Simulation summary

DFT (r2SCAN) predicts that neutral Liᵢ in Cd₂O₇P₂ (P1̄) (calculated in a cell of 44 atoms) has a largest displacement of a host atom of 0.231 Å.
HISS predicts that Ca₂SnTe₃ (P3̄m1) has a computed bandgap of 1.97 eV.
hybrid DFT (HSE06) gives Cu_Au in AuBa₂Zn₃ (Fmmm) (on 1 of 4 sublattice sites) (remark: doubtful: it relaxed to a cell whose proportions differ from the given one's by over 8%) a substitution energy of 1.31 eV.
SG4 gives a thin (101̄0)-oriented layer of CuPt₂Si₂Sr (ca. 11 Å thick, in the ordered crystal's own setting) (remark: doubtful) an electronic density of states near the Fermi level (within about 0.2 eV) of 0.371 states/eV per atom.